First-principles data

When Pt2Y5Ge5 [C2/m] is calculated with DFT (r2SCAN), the interband contribution to ε2 at 3 eV is 14 and the interband contribution to ε2 at 5 eV is 9.1.

We ran DFT (r2SCAN) on InPd14Y [P4/mmm] and found that its interband contribution to ε2 at 0.5 eV is 91, its interband contribution to ε2 at 0.75 eV is 66, its interband contribution to ε2 at 1 eV is 46, its interband contribution to ε2 at 1.25 eV is 33, its interband contribution to ε2 at 1.5 eV is 25 and its interband contribution to ε2 at 2 eV is 17.

When AgSeS [R3m] is calculated with DFT (r2SCAN), the interband contribution to ε2 at 0.5 eV is 12, the interband contribution to ε2 at 0.75 eV is 5.7, the interband contribution to ε2 at 1 eV is 2.1, the interband contribution to ε2 at 1.25 eV is 3.9, the interband contribution to ε2 at 1.5 eV is 5.3 and the interband contribution to ε2 at 2 eV is 3.2.

When Pt4La2GeAs3 [P-4m2] is calculated with DFT (r2SCAN), the interband contribution to ε2 at 3 eV is 12 and the interband contribution to ε2 at 5 eV is 8.3.

We ran DFT (r2SCAN) on NiCu2Al3 [Cmmm] and found that its interband contribution to ε2 at 0.5 eV is 16, its interband contribution to ε2 at 0.75 eV is 9.4, its interband contribution to ε2 at 1 eV is 11, its interband contribution to ε2 at 1.25 eV is 18, its interband contribution to ε2 at 1.5 eV is 28 and its interband contribution to ε2 at 2 eV is 30.

When Ba3Al2Ge2 [Immm] is calculated with DFT (r2SCAN), the interband contribution to ε2 at 3 eV is 13 and the interband contribution to ε2 at 5 eV is 5.7.

When CoHf6P2 [P-62m] is calculated with DFT (r2SCAN), the interband contribution to ε2 at 3 eV is 16 and the interband contribution to ε2 at 5 eV is 10.

When InAu3Ag4 [Immm] is calculated with DFT (r2SCAN), the interband contribution to ε2 at 0.5 eV is 128, the interband contribution to ε2 at 0.75 eV is 62, the interband contribution to ε2 at 1 eV is 24, the interband contribution to ε2 at 1.25 eV is 17, the interband contribution to ε2 at 1.5 eV is 8.4 and the interband contribution to ε2 at 2 eV is 4.6.

When AgFeHf2 [P4/mmm] is calculated with DFT (r2SCAN), the interband contribution to ε2 at 0.5 eV is 65, the interband contribution to ε2 at 0.75 eV is 48, the interband contribution to ε2 at 1 eV is 28, the interband contribution to ε2 at 1.25 eV is 20, the interband contribution to ε2 at 1.5 eV is 17 and the interband contribution to ε2 at 2 eV is 14.

We ran DFT (r2SCAN) on YIr2PdB [P4/mmm] and found that its interband contribution to ε2 at 3 eV is 18 and its interband contribution to ε2 at 5 eV is 9.1.

When Ga3Pd2La2 [C2/m] is calculated with DFT (r2SCAN), the interband contribution to ε2 at 0.5 eV is 80, the interband contribution to ε2 at 0.75 eV is 55, the interband contribution to ε2 at 1 eV is 43, the interband contribution to ε2 at 1.25 eV is 34, the interband contribution to ε2 at 1.5 eV is 29 and the interband contribution to ε2 at 2 eV is 19.

When Ga6Rh4La [P-6m2] is calculated with DFT (r2SCAN), the interband contribution to ε2 at 3 eV is 11 and the interband contribution to ε2 at 5 eV is 7.9.

We ran DFT (r2SCAN) on BiMoTi4 [C2/m] and found that its interband contribution to ε2 at 0.5 eV is 50, its interband contribution to ε2 at 0.75 eV is 49, its interband contribution to ε2 at 1 eV is 45, its interband contribution to ε2 at 1.25 eV is 39, its interband contribution to ε2 at 1.5 eV is 32 and its interband contribution to ε2 at 2 eV is 25.

When Ca2YNi6Zn9 [P6/mmm] is calculated with DFT (r2SCAN), the interband contribution to ε2 at 3 eV is 12 and the interband contribution to ε2 at 5 eV is 4.3.

We ran DFT (r2SCAN) on Ag2RbCs2F7 [I4/mmm] and found that its interband contribution to ε2 at 3 eV is 0.07 and its interband contribution to ε2 at 5 eV is 0.02.

We ran DFT (r2SCAN) on AuMn4Ti5 [P4/mmm] and found that its interband contribution to ε2 at 3 eV is 22 and its interband contribution to ε2 at 5 eV is 9.3.